When TaCoZn2 (P4mm) is calculated with r²SCAN, the Ta 5d orbital occupancy per atom is 4.4, the tantalum 5d band centre (filled states only, Fermi level at zero) is -2.32 eV, the Co 3d orbital occupancy per atom is 7.8, the cobalt 3d band centre (filled states only, Fermi level at zero) is -2.34 eV, the Zn 3d orbital occupancy per atom is 10 and the zinc 3d band centre (filled states only, Fermi level at zero) is -7.55 eV.